First-principles data

Q: What does r2SCAN on r2SCAN+rVV10 geometries give for an N atom (bonded to 2 C, and to In of the surface) of intact adsorbed pyridine on bare bixbyite In2O3(111) (coverage 0.56 per nm²)?
A: The ground-state QTAIM charge of N is -1.35 e, the Bader atomic charge q(N) in the core-hole final state, hole charge counted is -1.21 e and the ΔN<sub>Bader</sub> of the adsorbate (core-hole state minus ground state, overestimates charge transfer) is 0.28.

Task: estimate the GGA-PBEsol result for the band of the scissor of NH2 bonded to Si (4 modes per cell) at the reacting site before the step N-H* + SiMe3(NMe2) → N-SiMe2(NMe2)* + CH4 on β-Si<sub>3</sub>N<sub>4</sub>(0001) surface terminated with 6.0 NH<sub>2</sub> and 6.0 NH per nm² (1.5 nm² cell) (remark: not checked against measurements; rough, from few k-points).
Answer: IR intensity per cell summed over both in-plane directions 38 km/mol

Q: What does RPBE on rescaled rev-vdW-DF2 geometries give for the NiAl(100) slab with one Si atom substituted at the Ni site 1.4 Å below its Al-terminated surface (remark: the same calculation in rev-vdW-DF2 missed its lab check on pure metals; metastable, as the impurity lies over 1 eV lower away from the site)?
A: The segregation energy relative to the equivalent site 4.3 Å below the surface (negative if this site is favored) is -0.31 eV.

Task: estimate the r²SCAN result for Sb on Ge's site in rutile GeO2 in P42/mnm (in its lowest form at each charge) (remark: not checked against measurements).
Answer: P<sub>min</sub> (q = +1, E<sub>F</sub> at VBM), lowest principal value of the elastic dipole tensor P<sub>ij</sub> (P > 0 for expansion) 8.5 eV, elastic dipole P<sub>mid</sub> (intermediate eigenvalue, positive for outward expansion of the crystal), charge +1, E<sub>F</sub> = VBM 10.1 eV and elastic dipole tensor, max. principal value (q = +1, E<sub>F</sub> at VBM, > 0 for expansion) 14.0 eV

Task: estimate the LAK ΔSCF on r2SCAN geometries result for an In atom (neighbours O at 2.09, 2.09, 2.18, 2.19, 2.27 and 2.55 Å; nearest metal In at 3.28 Å) in amorphous In-Zn oxide (In:Zn = 2:1) (defect-free, quenched sample 7) (remark: not checked against measurements; a learned potential made the glass).
Answer: core-electron binding energy shift ΔCEBE of In 3d from the In mean in the defect-free film -0.07 eV

Task: estimate the HSE result for an O vacancy holding one H (charge 0; as H on metal; the missing O was bonded to 3 In and 1 Zn; nearest metals Zn at 1.8 Å, In at 2.2 Å, In at 2.4 Å, In at 2.6 Å and Zn at 3.0 Å) in amorphous InGaZnO4 (remark: not checked against measurements; a learned potential made the glass; a separate and much higher structure than the next lower charge's; it may ionize in a larger cell).
Answer: energy above the average of the two neighbouring charge states (positive values indicate a form that is never stable) 2.47 eV

Q: What does rev-vdW-DF2 with HSE06 band edges give for the As<sub>Se</sub> defect in alpha-Bi<sub>2</sub>Se<sub>3</sub> (on the 6c site with 3 Bi neighbours at a mean 2.85 Å, with the pure elements as reservoirs) (remark: not checked against measurements)?
A: The energy of defect formation with the Fermi level at the gap centre is 1.14 eV and the equilibrium charge state for a mid-gap Fermi level is -1 e.

Q: What does HSE give for the N<sub>O</sub> defect in rutile SnO<sub>2</sub> (net spin 2 μB at charge +3 and 1 μB at charge +2) (remark: it has rearranged away from the named sites; one charge is never the lowest (negative U); such values missed their lab check)?
A: The reorganization energy in charge state +3, from the optimized geometry of charge state +2 is 1.41 eV, the Huang–Rhys factor S for relaxation in charge state +3 from the geometry of charge state +2 is 41, the accepting-mode phonon energy ħΩ for charge state +3, along the +3/+2 configuration coordinate is 30 meV, the reorganization energy in charge state +2, from the optimized geometry of charge state +3 is 1.60 eV, the Huang–Rhys factor S for relaxation in charge state +2 from the geometry of charge state +3 is 44 and the accepting-mode phonon energy ħΩ for charge state +2, along the +3/+2 configuration coordinate is 33 meV.

Q: What does HSE give for Y on Al's site next to Zr on Al's site in alpha-Al2O3 in R-3c (in its lowest form at each charge) (remark: not checked against measurements)?
A: The P<sub>min</sub> (q = +1, E<sub>F</sub> at VBM), lowest principal value of the elastic dipole tensor P<sub>ij</sub> (P > 0 for expansion) is 32.4 eV, the elastic dipole P<sub>mid</sub> (intermediate eigenvalue, positive for outward expansion of the crystal), charge +1, E<sub>F</sub> = VBM is 40.4 eV and the elastic dipole tensor, max. principal value (q = +1, E<sub>F</sub> at VBM, > 0 for expansion) is 40.4 eV.

Task: estimate the GGA-PBEsol result for TaN in P-62m (ε-phase structure, in shear on (01-10) along [2-1-10], other stresses relaxed) (remark: the same calculation in r2SCAN missed its lab check).
Answer: ideal shear strength (first maximum of the true stress) 33.2 GPa

Task: estimate the HSE06 ΔSCF result for an O atom (bonded to 2 Hf at 1.98 Å with an angle of 169°; 1.0 Å from the defect's centre; 2.4 Å into the amorphous HfO2 from the interface) at an O vacancy (charge 0; 1.9 Å into the amorphous HfO2 from the interface) in a stack of amorphous HfO2 on amorphous InGaZnO4 (remark: atoms' shifts narrowly missed their lab check; one small model of the interface; includes a wider rearrangement of the stack; atoms move off their sites; the carrier is trapped on other atoms nearby).
Answer: O 1s core-level shift relative to the same atom in the defect-free structure -0.25 eV

Q: What does harmonic transition-state theory on RPBE//rev-vdW-DF2 give for the reaction H2O* → OH* + H* on Ir(111) precovered with 2.9 PF3 per nm² (1.03 nm² cell) (remark: any barrier to entering the layer is left out)?
A: The log10(s<sub>r</sub>) at 300 °C, with s<sub>r</sub> the reactive sticking coefficient without blocking by the layer is -10.3.